Q: What does r²SCAN+rVV10 give for NaOsH2Br8 [C2/m, no. 12]?
A: The sodium electric field gradient (EFG) asymmetry parameter is 0.03, the Os-site Vzz is -6.80 ×10²¹ V/m² and the osmium electric field gradient (EFG) asymmetry parameter is 0.74.

Q: What does r2SCAN give for AgAu2Bi2 [P4/mbm]?
A: The bismuth electric field gradient (EFG) asymmetry parameter is 0.19.

Q: What does r2SCAN give for La7Ir5In6Ge3 [P-6]?
A: The germanium electric field gradient (EFG) asymmetry parameter is 0.12.

Q: What does r2SCAN give for Mg2NbIr2 [Cmmm, no. 65]?
A: The niobium electric field gradient (EFG) asymmetry parameter is 0.66.

Task: estimate the r2SCAN result for Y3AuIn3Ge2 [P-62m].
Answer: yttrium electric field gradient (EFG) asymmetry parameter 0.20, Au-site Vzz -7.20 ×10²¹ V/m², gold electric field gradient (EFG) asymmetry parameter 0.00, Au NQCC (absolute value) 95.2 MHz and highest pure quadrupole resonance frequency of gold 47.6 MHz

Q: What does r²SCAN+U give for BiCrIrO6 [P42nm, no. 102]?
A: The bismuth electric field gradient (EFG) asymmetry parameter is 0.13.

Task: estimate the r2SCAN result for WFe2Pt9 [P4/mmm, no. 123].
Answer: tungsten electric field gradient (EFG) asymmetry parameter 0.07

Q: What does r2SCAN give for Lu3PtAl3Si2 [P-62m]?
A: The lutetium electric field gradient (EFG) asymmetry parameter is 0.11, the Pt-site Vzz is -1.84 ×10²¹ V/m² and the platinum electric field gradient (EFG) asymmetry parameter is 0.00.

Task: estimate the r2SCAN result for Sc3Zr2 [R-3m, no. 166].
Answer: zirconium electric field gradient (EFG) asymmetry parameter 0.00

Task: estimate the r2SCAN result for Ti5RhIr6 [Immm, no. 71].
Answer: rhodium electric field gradient (EFG) asymmetry parameter 0.28

Task: estimate the r²SCAN+rVV10 result for Ag2HgGeTe2Se2 [Fmm2, no. 42].
Answer: silver electric field gradient (EFG) asymmetry parameter 0.34, Hg-site Vzz -15.6 ×10²¹ V/m², mercury electric field gradient (EFG) asymmetry parameter 0.77, Hg NQCC (absolute value) 146 MHz and highest pure quadrupole resonance frequency of mercury 79.8 MHz

Task: estimate the r2SCAN result for FePt12Sn3 [P4/mmm].
Answer: iron electric field gradient (EFG) asymmetry parameter 0.13